r²SCAN+rVV10 predicts that a (101̄0) thin film of La (thickness of about 10 Å, with substitution of the outermost La by Y) has a density of states within about 0.2 eV of the Fermi level of 1.773 states/eV per atom.
GGA-PBEsol predicts that a (112̄0)-oriented MnFePtNi surface [R3m] (8.0 Å slab) (remark: not the ground state) has a density of states within about 0.2 eV of the Fermi level of 1.113 states/eV per atom, a spin polarisation near the Fermi level of -6.28 % and a largest spin moment on one atom of 3.861 μB.
LDA (VWN) predicts that Cu₃Sn [P6₃/mmc] has a density of states within about 0.2 eV of the Fermi level of 0.255 states/eV per atom.
GGA-PBE gives a (0001)-oriented hcp Ti surface (6.8 Å slab) a density of states within about 0.2 eV of the Fermi level of 1.972 states/eV per atom.
PBE+D3(BJ) gives a nanosheet of PtSTe [P6₃mc] (number of layers: 3) a density of states within about 0.2 eV of the Fermi level of 0.599 states/eV per atom.
r2SCAN meta-GGA predicts that a (010)-oriented Ta₂VC₃ surface [Immm] (8.7 Å slab) has a density of states within about 0.2 eV of the Fermi level of 0.343 states/eV per atom.
GGA-PBE predicts that a (100) thin film of TiO₂ (thickness of about 9 Å, with substitution of the outermost O by Se) (remark: doubtful) has a density of states within about 0.2 eV of the Fermi level of 0.343 states/eV per atom.
GGA-PBE predicts that PdAgCuIn [P3m1] has a density of states within about 0.2 eV of the Fermi level of 0.343 states/eV per atom, a mean Fermi velocity of 8.322 10⁵ m/s, a shear modulus (Hill average) of 28.03 GPa, a Young's modulus (Hill average) of 76.68 GPa, an elastic constant C11 of 112.9 GPa and an elastic constant C12 of 77.27 GPa.
DFT-LDA predicts that the (010) surface of TiAl2 [Cmmm] (12.0 Å film) has a density of states within about 0.2 eV of the Fermi level of 0.458 states/eV per atom.
DFT-LDA gives Nb2AsP [Imm2] (remark: doubtful) a density of states within about 0.2 eV of the Fermi level of 0.186 states/eV per atom and a mean Fermi velocity of 3.063 10⁵ m/s.
GGA-PBEsol gives TiGeSi [C2/c] a density of states within about 0.2 eV of the Fermi level of 0.370 states/eV per atom.
GGA-PBE gives PtHgPb₄ [I422] a density of states within about 0.2 eV of the Fermi level of 0.412 states/eV per atom.
GGA-PBE predicts that CeIr2Si2 [I4/mmm] (remark: doubtful) has a density of states within about 0.2 eV of the Fermi level of 1.159 states/eV per atom.
DFT-LDA gives a (112̄0)-oriented TaWC surface [P3m1] (7.7 Å slab) a density of states within about 0.2 eV of the Fermi level of 0.753 states/eV per atom.
LDA (VWN) gives NiRu [P4/mmm] a density of states within about 0.2 eV of the Fermi level of 1.364 states/eV per atom and a mean Fermi velocity of 3.768 10⁵ m/s.
GGA-PBEsol gives a (001)-oriented epsilon-Ti₂N surface [P4₂/mnm] (7.6 Å slab) a density of states within about 0.2 eV of the Fermi level of 0.961 states/eV per atom.
GGA-PBEsol gives a (112̄0)-oriented AuCuSn₂ surface [P3̄m1] (4.2 Å slab) a density of states within about 0.2 eV of the Fermi level of 0.596 states/eV per atom.
GGA-PBE gives a (101̄0)-oriented TaMoN₂ surface [P3̄m1] (7.5 Å slab) a density of states within about 0.2 eV of the Fermi level of 0.457 states/eV per atom.
GGA-PBE gives a (112̄0)-oriented MnNiAl surface [P6₃/mmc] (4.1 Å slab) a density of states within about 0.2 eV of the Fermi level of 1.034 states/eV per atom, a spin polarisation near the Fermi level of -35.87 % and a largest spin moment on one atom of 3.326 μB.
GGA-PBEsol predicts that GeP3 [R-3m] has a density of states within about 0.2 eV of the Fermi level of 0.217 states/eV per atom.
optB88-vdW predicts that a (0001)-oriented D019 Ni₃Sn surface (8.5 Å slab) (remark: doubtful) has a density of states within about 0.2 eV of the Fermi level of 0.962 states/eV per atom.
GGA-PBE predicts that a (101̄0)-oriented anti-CdI2-type Ti₂O surface (5.2 Å slab) has a density of states within about 0.2 eV of the Fermi level of 1.688 states/eV per atom.
PBE+D3(BJ) predicts that a sheet of MoVS4 [Pmma] (2 layers) has a density of states within about 0.2 eV of the Fermi level of 0.539 states/eV per atom.
r2SCAN meta-GGA gives a (100)-oriented Ru₂CoAl₃ surface [Cmmm] (8.3 Å slab) a density of states within about 0.2 eV of the Fermi level of 0.712 states/eV per atom.